Computed values

With RPBE//rev-vdW-DF2, we obtain for the reaction Co(CH2CHCH2)* → Co* + CH2CHCH2* on Co/Si-terminated CoSi(100) precovered with 15.4 Si per nm² (surface cell area 1.17 nm²) (remark: this method puts whole depositions too far uphill; the surface itself rearranges; the layer rearranges into a higher form than its reference, and a lower one may exist) a reaction energy (each species adsorbed separately) of -0.77 eV.
Calculations on a free-standing (010) film of 6 cation layers cut from monoclinic (P21/c) ZrO2 (with 4 H2O taken up on each face per 27 Å² cell) with r2SCAN+rVV10 (remark: not checked against measurements; some molecules are loosely bound and turn easily; sensitive to the arrangement of H; the k-mesh can miss a band edge) yield an ionisation energy (mean of both faces) of 6.93 eV, an electron affinity (mean of both faces) of 2.65 eV and a calculated band gap (counting any surface states) of 4.29 eV.
Calculations on rock-salt HfN in Fm-3m (monocrystalline with (110) top facet, current flow in the plane of that facet and normal to [1-10], zero surface specularity) with r2SCAN + a Boltzmann size-effect model (remark: not checked against measurements; its bulk resistivity comes from a calculation that missed its lab check) yield a square-wire resistivity at 295 K (5 nm wide) of 25.7 μΩ cm, a square-wire resistivity at 295 K (10 nm wide) of 20.4 μΩ cm and a square-wire resistivity at 295 K (20 nm wide) of 17.8 μΩ cm.
With transition-state theory on rev-vdW-DF2//r2SCAN+rVV10, we obtain for the reaction O-H* + EtI → O-C2H5* + HI (EtI = iodoethane) on amorphous HfO₂ surface bearing 6.7 OH groups per nm² (cell footprint 1.19 nm², gas pressure set to 10 Pa) (remark: not checked against measurements; one patch of a glass that a learned potential made) a Arrhenius activation energy of desorption of the gaseous product (250 °C) of 0.33 eV and a log10 of the rate constant of desorption of the gaseous product in s⁻¹ (250 °C) of 11.9.
With scalar-relativistic Hartree-Fock, we obtain for the isolated neutral Mg–Au diatomic system (lowest potential curve found, separated-atom asymptote set to zero) (remark: not checked against measurements) an interaction energy (0.25 Å apart) of 8968.7 eV, an interaction energy (0.3 Å apart) of 5745.0 eV, an interaction energy (0.35 Å apart) of 3870.8 eV, an interaction energy (0.4 Å apart) of 2708.8 eV, an interaction energy (0.45 Å apart) of 1938.5 eV and an interaction energy (0.5 Å apart) of 1409.0 eV.
Calculations on the gas-phase reaction GeCl3(OEt) → GeCl3(OH) + C2H4 with transition-state theory on r2SCAN-D4//PBE0-D3(BJ) (remark: not checked against measurements) yield a log10 of the high-pressure rate constant in s⁻¹ (200 °C) of -11.3, a log10 of the high-pressure rate constant in s⁻¹ (300 °C) of -6.9 and a log10 of the high-pressure rate constant in s⁻¹ (400 °C) of -3.8.
With transition-state theory on PBE0-D3(BJ), we obtain for the gas-phase reaction Si(nPr)Cl3 + H2O → SiCl3(OH) + C3H8 (remark: not checked against measurements; the barrier from the reactants' complex may be much higher) a log10 of the rate per molecule in s⁻¹ under 100 Pa of the co-reactant (200 °C) of -18.0, a log10 of the rate per molecule in s⁻¹ under 100 Pa of the co-reactant (300 °C) of -14.5 and a log10 of the rate per molecule in s⁻¹ under 100 Pa of the co-reactant (400 °C) of -12.0.
With ωB97M-V//ωB97X-D3(BJ), we obtain for the gas-phase dissociative electron attachment e⁻ + SnMe3Ph → SnMe2Ph + CH3⁻ (remark: not checked against measurements) a thermochemical threshold energy at 0 K of 2.92 eV.
Calculations on the band of the Si-O stretch of O bonded to Hf and Si (mixed with the Hf-O stretch of O bonded to Hf and Si; one mode per cell) at the reacting site before the step O-HfCl3* + NH3 → O-HfCl2(NH2)* + HCl (earlier: HfCl4 binds at O-H and loses Cl as HCl) on α-cristobalite SiO₂(101) slab bearing 4.9 single silanols (≡Si-OH) per square nanometer of surface (cell area 1.6 nm²) with r2SCAN+rVV10 yield a mean length of the stretching bonds of 1.620 Å, a Cartesian force constant between the bond's two atoms (along the bond) of 23.5 eV/Å² and a share of the named motion in the band of 54 %.
With HSE06 on r2SCAN geometries, we obtain for an In atom (bonded to 6 O; 2.46 Å from the defect) at interstitial H (charge +1; as a hydroxyl; nearest metals Ga at 2.4 Å, In at 2.5 Å, Ga at 2.5 Å, Zn at 2.6 Å and Ga at 2.9 Å) in amorphous In-Ga-Zn oxide (In:Ga:Zn = 2:2:1) (remark: such values missed their lab check, which had only other elements; a learned potential made the glass) a quadrupole coupling C_Q of ¹¹⁵In of -205 MHz.
Calculations on rock salt Al0.75Sc0.25N with In on 2.08% of the cation sites (stress-free, one quasi-random Al35Sc12InN48 cell) with HSE06 on r2SCAN+rVV10 geometries (remark: this method missed its lab check) yield a calculated band gap (counting any defect levels) of 3.07 eV.
Calculations on interstitial Ta in HfZrO4 in Cmmm with DFT-HSE06 (remark: a lower state may be missing; spin-orbit coupling matters here, and is left out; less sure for a partly filled d or f shell; a charge may not be stable; the host's gap may be too narrow; this method missed its lab check) yield a transition level above valence band (+4/+3) of 3.33 eV and a transition level below conduction band (+4/+3) of 1.99 eV.
With HISS, we obtain for an interstitial O₂ molecule in a-InGaO with In:Ga = 1:1 (site next to a void, relaxing at q = 0 to triplet O₂ with one O–In bond of 2.44 Å and no metal bond on the other O) (remark: a learned potential made the glass; not checked against measurements, and a related check on crystals missed; one site in one model) an effective correlation energy U of 0.91 eV.
Calculations on an O atom (bonded to 1 In, 1 Ga and 1 Zn; 3.35 Å from the defect) at an O vacancy holding one H (charge -1; as H on metal; the missing O was bonded to 2 In and 2 Zn; nearest metals In at 1.7 Å, Zn at 1.8 Å, In at 2.1 Å, Zn at 2.3 Å and Ga at 3.4 Å) in reduced-density amorphous InGaZnO₄ (ρ = 5.24 g cm⁻³) with HSE06 on r2SCAN geometries (remark: such values missed their lab check; a learned potential made the glass; it may ionize in a larger cell; metals trap two of the electrons, and in HSE06 such forms are almost never as stable as charge +1; the sign means little, as η is near 1) yield a quadrupole coupling C_Q of ¹⁷O of 3.34 MHz.
With r2SCAN+rVV10, we obtain for MoCl5 adsorbed on a full inhibitor layer of acetylacetone (enol) (bound by Hacac + OH* → C5H7O2* + H2O; 2.0 per nm²) on amorphous TiO2 with 4.1 OH per nm² (1.46 nm² cell) (remark: not checked against measurements; includes a rearrangement of the surface; one patch of a glass that a learned potential made) a molecular adsorption energy (negative if bound) of -0.89 eV.
With r2SCAN+rVV10, we obtain for Sn/1T-TiS₂ monolayer with one upper-face S monovacancy (one Sn atom, no substrate) (as adsorbed, incident from above) (remark: this method missed its lab check) a height above the sheet's mid-plane of 2.40 Å.
Calculations on the Ta(NH)F*-to-Ta(HF)N* step on an ε-TaN(10-11) slab terminated by N atoms with optB88-vdW//rev-vdW-DF2 (remark: this method puts whole depositions too far uphill) yield a reaction energy (each species adsorbed separately) of 3.19 eV.
With DFT-r2SCAN, we obtain for a regular In-O bond near the interface of amorphous Al2O3 on amorphous InGaZn4O7 (2.0 Å into the amorphous InGaZn4O7 from interface 2, total charge 0, reaction: In-O + H2 → In-H + H-O) (remark: one path at one site in one model; not checked against measurements) a forward barrier of 0.78 eV, a reverse barrier of 0.49 eV and a reaction energy (final less initial state) of 0.29 eV.
With RPBE//rev-vdW-DF2, we obtain for CH₃CHCHCH₂(a) → CH₂CHCHCH₂(a) + H(a) on the Ir(211) facet (remark: not checked against measurements) a reaction energy (each species adsorbed separately) of -0.49 eV.
Calculations on an isolated pair of neutral Cl and Re atoms (lowest electronic state found) with scalar-relativistic r2SCAN yield a highest occupied orbital energy (1.3 Å apart) of -3.94 eV, a highest occupied orbital energy (1.4 Å apart) of -4.16 eV, a highest occupied orbital energy (1.5 Å apart) of -4.67 eV, a highest occupied orbital energy (1.6 Å apart) of -4.82 eV, a highest occupied orbital energy (1.8 Å apart) of -4.79 eV and a highest occupied orbital energy (2 Å apart) of -4.77 eV.
Calculations on the reaction RuCp2 → Ru(C5H5)* + C5H5* (RuCp2 = bis(cyclopentadienyl)ruthenium) on clean Cu(111) surface (0.88 nm² supercell) with RPBE//r2SCAN+rVV10 (remark: r2SCAN+rVV10 missed its lab check on barriers; the saddle may be that of another motion) yield an activation barrier (from the adsorbed state) of 3.15 eV and a transition-state energy (relative to the separated reactants) of 3.59 eV.
Calculations on gaseous SiF2(SH) (name: difluoro(sulfanyl)silicon) with PBE0-D3(BJ)//ωB97X-D3(BJ) (remark: not checked against measurements) yield a vertical ionization energy of 9.30 eV, an adiabatic ionization energy of 8.01 eV, a vertical electron affinity of 1.40 eV, an adiabatic electron affinity of 2.21 eV and an anion vertical detachment energy of 2.88 eV.
Calculations on a Ga dangling bond (backed by three N) with added OH near the interface of SiO2 on the polar faces of GaN (0.7 Å inside GaN from interface 1, SiO₂/GaN on the (0001) Ga face) with DFT-r2SCAN (remark: one site in one model; the site was built around H, so may be tight; a lower structure may be missing; the defect moves or rebonds away from this site; not checked against measurements) yield a binding energy (positive if bound) relative to a free OH radical (charge +1 before and after) of 3.43 eV, a binding energy (positive if bound) relative to a free OH radical (Fermi level at the VBM of GaN) of 5.31 eV and a binding energy (positive if bound) relative to a free OH radical (Fermi level at mid-gap of GaN) of 4.13 eV.
Calculations on the Σ9 (221)[1-10] symmetric tilt CSL boundary in a bicrystal of CsCl-type RuAl with boron in interstitial boundary sites (1.25 solute atoms/nm²) with PBEsol + Landauer transport (remark: the same calculation in r2SCAN missed its lab check on pure metals' clean boundaries; may not be converged) yield a specific resistance added to the clean boundary's of 0.126 fΩ m², a specific resistance of 0.945 fΩ m², a mean electron reflection probability of 56.6 % and a Landauer conductance per area of 0.5985 ×10¹⁵ S/m².